Simulation summary

A Zn atom (bonded to 4 O; 3.17 Å from the defect) at an O vacancy (charge +2; the missing O was bonded to 2 In and 2 Zn; nearest metals Zn at 2.0 Å, In at 2.2 Å, In at 2.5 Å, Zn at 2.6 Å and Ga at 3.1 Å) in amorphous form of InGaZnO4 was studied in HSE06 on r2SCAN geometries (remark: such values missed their lab check; a learned potential made the glass; includes a lasting rearrangement of the glass), where its nuclear quadrupole coupling constant C_Q of ⁶⁷Zn equals -33.5 MHz.